Calculated properties

At the PET-MAD-S 1.6 (machine-learned potential) level, Pd3ZnIn2 (P4/mmm) shows an E_f of -0.56 eV per atom.
According to r2SCAN+rVV10, Co11Cu3 (P-6m2) (remark: doubtful: it includes the strain energy of another functional's geometry) has an E_f of 0.06 eV per atom.
At the DFT (PBEsol) level, Al2In2PAsSb2 (Amm2) shows an E_f of -0.17 eV per atom.
According to DFT (PBEsol), AgTaN2 (I-42d) (remark: doubtful) has an E_f of -0.46 eV per atom.
According to PET-OMAD-S (machine-learned potential), CsZnI3 (C2/m) has an E_f of -1.13 eV per atom.
According to r2SCAN-L, WRh3Al2 (P4/mmm) (remark: doubtful: it includes the strain energy of another functional's geometry) has an E_f of -0.73 eV per atom.
According to DFT (PBEsol), Mg3ZnCd2Se3Te3 (Cm) has an E_f of -0.76 eV per atom.
According to DFT-LDA, SrGaAlSe4 (P4/nbm) (remark: doubtful: it includes the strain energy of another functional's geometry) has an E_f of -1.14 eV per atom.
According to r2SCAN+SOC, TaV4Mo5 (P4/mmm) (remark: doubtful: it includes the strain energy of another functional's geometry) has an E_f of -0.13 eV per atom.
At the PET-OMat-S (machine-learned potential) level, Mg2Cd3S4Se (R3m) shows an E_f of -0.93 eV per atom.
According to HSE06 hybrid DFT, BiTaO4 (P-1) (remark: doubtful: it includes the strain energy of another functional's geometry) has an E_f of -2.25 eV per atom.
According to MACE-MPA-0 (machine-learned potential), Zn2HfO4 (C2/m) has an E_f of -2.44 eV per atom.
According to DFT (PBEsol), SnO2 (Pnma) has an E_f of -1.64 eV per atom. Measurements on SnO2 (tetragonal, P42/mnm) find a formation enthalpy of -577.63 kJ/mol (298 K).
According to DFT (PBEsol), V4Fe5Ga (P4/mmm) has an E_f of -0.23 eV per atom.
At the DFT (PBEsol) level, Ti3Ag (P4/nmm) shows an E_f of -0.01 eV per atom.
At the r2SCAN meta-GGA level, Zr5TiPt4Ni2 (Pm) shows an E_f of -0.92 eV per atom.
At the SOGGA level, LaCoGe2 (Cmcm) (remark: doubtful: it includes the strain energy of another functional's geometry) shows an E_f of -0.76 eV per atom.
At the SevenNet-0 (machine-learned potential) level, ordered CdS0.2Te0.8 (R3m) shows an E_f of -0.49 eV per atom.
According to r2SCAN+rVV10+SOC, V2Mo5 (C2/m) (remark: doubtful: it includes the strain energy of another functional's geometry) has an E_f of -0.12 eV per atom.
According to DFT-LDA, ordered LuSe0.75S0.25 (Pm-3m) (remark: doubtful: it includes the strain energy of another functional's geometry) has an E_f of -1.74 eV per atom.
At the r2SCAN meta-GGA level, YBO2Se (Cmc2_1) shows an E_f of -2.74 eV per atom.
According to DFT (PBEsol), TiNb5CoNi5 (Imm2) has an E_f of -0.20 eV per atom.
At the PET-OMAD-S (machine-learned potential) level, ZrS (P4/nmm) shows an E_f of -1.63 eV per atom.
According to MACE-MPA-0+D3(BJ) (machine-learned potential), β-quartz GeO2 (P6_222) has an E_f of -1.75 eV per atom. In the lab, GeO2 (phase not stated) shows a formation enthalpy of -580 kJ/mol, or -2.004 eV/atom (298 K).
According to DFT (PBEsol), RaIrPtSe5O (P1) has an E_f of -0.60 eV per atom.
According to r2SCAN+D3(BJ)-ATM, Sr4Hf3TiO11 (Pm) (remark: doubtful: it includes the strain energy of another functional's geometry) has an E_f of -3.46 eV per atom.
At the mBEEF level, La2Ni3PtSi2Ge2 (I212121) (remark: doubtful: it includes the strain energy of another functional's geometry) shows an E_f of -0.85 eV per atom.
According to DFT (PBEsol), Pt9Ag5Au (Cm) has an E_f of -0.01 eV per atom.
At the r2SCAN+rVV10 level, a sheet of Zr3NbS8 (R-3m) (1-layer-thick film) shows an E_f of -1.62 eV per atom.
At the r2SCAN meta-GGA level, NbZnGa (P4/nmm) shows an E_f of -0.26 eV per atom.
According to r2SCAN meta-GGA, HfZrBi (Pnma) has an E_f of -0.30 eV per atom.
According to r2SCAN meta-GGA, In4GaAlSb6 (P3m1) has an E_f of -0.23 eV per atom.